Calculated properties

Crystal & Space group & Case & Functional & Remark & Result \\
\hline
amorphous In-Ga-Zn-O (In:Ga:Zn = 1:3:2) & - & Ga atom (bonded to 4 O; 3.61 Å from the defect) at interstitial H (charge +1; as a hydroxyl; nearest metals Ga at 2.3 Å, Zn at 2.4 Å, Zn at 2.5 Å, Zn at 2.7 Å and Ga at 2.9 Å) & r²SCAN & such values missed their lab check; a learned potential made the glass; includes a lasting rearrangement of the glass & quadrupole coupling C_Q of ⁷¹Ga -6.3 MHz; field-gradient asymmetry η 0.20 \\
solid Ti(C15H39N4Si3)(NHtBu) (C15H39N4Si3 has SMILES C[Si](C)(C)[N-]CCN(CC[N-][Si](C)(C)C)CC[N-][Si](C)(C)C) & - & molecular crystal, space group Cc, 2 formula units per primitive cell, hypothetical packing copied from the Zr analogue, an ordered model of a disordered crystal & rev-vdW-DF2 & this method missed its lab check on differences between like compounds; melting and decomposition are ignored; this method overstates metal-organics' vapor pressures, on average over tenfold; this functional's sublimation energies depend on the pseudopotentials & log10 of the vapor pressure in Pa (25 °C) -6.5; log10 of the vapor pressure in Pa (150 °C) 0.5; log10 of the vapor pressure in Pa (200 °C) 2.2; log10 of the vapor pressure in Pa (250 °C) 3.7; sublimation temperature at a vapor pressure of 1 Torr 469 K \\
amorphous As2Se3 & - & one H2O molecule, at one cell's bottleneck, centred 2.18 Å from the nearest atom of the undisturbed glass, closest contact H to Se 2.22 Å, at the transition state & r2SCAN+rVV10 & a learned potential made the glass; a lower path may be missing & Bader charge of the molecule -0.02 e; longest bond length in the molecule 0.984 Å; largest displacement of an atom of the glass 0.66 Å; strain energy of the glass 0.46 eV \\
indium substituting for hafnium near the interface of amorphous HfO$_2$ on amorphous InGa$_3$Zn$_2$O$_8$ & - & distance to interface 2 = 0.6 Å, in a-HfO$_2$, O coordination number 6 & TASK & one site in one model; a metastable level in HSE06; the same calculation in HSE06 missed its lab check & transition level above valence band of amorphous InGa3Zn2O8 (0/-1) 0.15 eV \\
bare monoclinic HfO2(001) & - & surface Hf atom (bonded to 6 O, and to O of the adsorbate; 1.2 Å below the adsorbate-free surface's top heavy atom) beside intact adsorbed CoCp(CO)2, coverage 0.95 per nm² & HSE06 ΔSCF on r2SCAN+rVV10 geometries & its lab check passed, but had no case like this; the surface is metastable, as it has a lower form; its calibration, in a metal, may not carry over; a bond of the surface opens; less sure, as electrons probably drifted into a level that the hole pulls down; less sure for a transition metal in a compound & core-level Hf 4f7/2 binding energy (from the vacuum level of the adsorbate-free surface, calibrated to one measured line) 22.00 eV \\
pre-reaction complex for the gas-phase abstraction reaction TiCl$_4$ + GeH$_3$ → TiCl$_3$ + GeH$_3$Cl & - & doublet spin state & ωB97M-V//ωB97X-D3(BJ) & not checked against measurements & enthalpy at 298 K relative to the separated reactants -4.0 kJ/mol \\
C & Fd$\bar{3}$m, No. 227 & W$_{C}$, spin-polarized, total moment 1 μB at charge state +1 and 2 μB at charge state 0 & HSE06 & such energies were too low in their lab check & vertical emission energy if radiative (electron capture at charge +1) 3.95 eV; vertical photoionization energy (electron release from charge 0) 4.11 eV; vertical emission energy if radiative (hole capture at charge 0) 1.19 eV; vertical photoionization energy (hole release from charge +1) 1.34 eV \\
(2×2)-O/Ru(0001), 0.25 ML in hcp hollow sites & - & band of the torsion of CH3 bonded to C (mixed with the motion of the slab's own bonds; one mode per cell) at the reacting site after the step ZnEt2 → ZnEt* + Et*, 1.0 nm² per periodic cell & r2SCAN+rVV10 & not checked against measurements; the product may have lower forms & infrared intensity (per cell, field normal to the surface) 0.7 km/mol \\